Calculations on LuOBr (Pmmn) with rVV10 yield a bulk modulus of 36 GPa.
Calculations on LaPt3Ge (P4mm) with HISS yield a bulk modulus of 146 GPa.
With MACE-MPA-0 (machine-learned potential), we obtain for Rh2Al2Si (P-3m1) a bulk modulus of 176 GPa.
With HSE06 hybrid DFT, we obtain for Ba2PH (P4/nmm) a bulk modulus of 37 GPa.